r2SCAN meta-GGA run on ferroelectric lithium metatantalate, bismuth-on-tantalum substitution (Bi_Ta) (remark: this charge state isn't settled) finished: QTAIM charge of the Bi atom with the defect in the +2 charge state = 2.57 e